{"compound": "Lu2O5Ti", "space_group": "Pnma", "method": "HSE06", "total magnetic moment per atom [Bohr magnetons per atom]": 0.0}
{"compound": "ordered PdIn0.5Ga0.5", "space_group": "P4/mmm", "method": "r2SCAN", "density [g/cc]": 10.31, "E_hull (compound itself excluded from the hull) [meV per atom]": 49, "crystal binding energy relative to isolated atoms [eV/atom]": 3.93, "electronic density of states at the Fermi level N(EF) [per eV per atom]": 0.36}